Calculated properties

Task: estimate the r²SCAN result for a Cd–O defect pair (Cd<sub>Ga</sub>–O<sub>P</sub>) in GaP (gallium phosphide) (charge 0) (remark: such values missed their lab check, which had only other elements; one k-point can split like atoms by about 0.3 eV).
Answer: initial-state Ga 2p BE shift vs. the perfect crystal (avg. of 3 atoms, 2.7 Å from defect center) 0.78 eV, initial-state P 2p BE shift vs. the perfect crystal (avg. of 3 atoms, 3.2 Å from defect center) -0.39 eV, initial-state P 2p BE shift vs. the perfect crystal (avg. of 5 atoms, 3.9 Å from defect center) 0.10 eV, initial-state Ga 2p BE shift vs. the perfect crystal (avg. of 2 atoms, 4.1 Å from defect center) -0.17 eV and initial-state P 2p BE shift vs. the perfect crystal (avg. of 3 atoms, 4.6 Å from defect center) 0.08 eV

Task: estimate the r²SCAN result for S on As's site next to interstitial H in zinc-blende GaAs in F-43m (charge 0) (remark: such values missed their lab check, which had only other elements; one k-point can split like atoms by about 0.3 eV).
Answer: initial-state Ga 2p core-level shift ΔE<sub>B</sub> with respect to the perfect crystal for the atom at 0.9 Å from the defect centre -0.78 eV, Ga 2p BE(defective) − BE(pristine), initial state only, 3-atom mean for the lower-valued of 2 kinds of site at 4.0 Å from the defect centre -0.13 eV and gallium 2p initial-state chemical shift in binding energy, referenced to the perfect lattice and averaged over the 3 atoms in the higher-valued of 2 distinct sets lying 4.0 Å from the centre of the defect 0.36 eV

Task: estimate the r²SCAN result for Ge on Ga's site next to In on Ga's site in wurtzite GaN in P63mc (charge +1) (remark: such values missed their lab check, which had only other elements).
Answer: initial-state Ga 2p BE shift vs. the perfect crystal (avg. of 2 atoms, 3.6 Å from defect center) 0.48 eV, initial-state Ga 2p BE shift vs. the perfect crystal (avg. of 4 atoms, 4.2 Å from defect center) 0.48 eV and initial-state Ga 2p core-level shift ΔE<sub>B</sub> with respect to the perfect crystal for the atom at 4.8 Å from the defect centre 0.44 eV

Q: What does r²SCAN give for a Li–Zr defect pair (Li<sub>Ga</sub>–Zr<sub>Ga</sub>) in monoclinic Ga<sub>2</sub>O<sub>3</sub> (charge -1, on the Ga site with 6 O at 1.94 to 2.07 Å) (remark: such values missed their lab check, which had only other elements)?
A: The initial-state Ga 2p core-level shift ΔE<sub>B</sub> with respect to the perfect crystal for the atom at 2.8 Å from the defect centre is -0.44 eV, the initial-state Ga 2p core-level shift ΔE<sub>B</sub> with respect to the perfect crystal for the atom at 4.0 Å from the defect centre is -0.59 eV, the initial-state Ga 2p core-level shift ΔE<sub>B</sub> with respect to the perfect crystal for the atom at 4.1 Å from the defect centre is -0.58 eV and the initial-state Ga 2p core-level shift ΔE<sub>B</sub> with respect to the perfect crystal for the atom at 4.4 Å from the defect centre is -0.71 eV.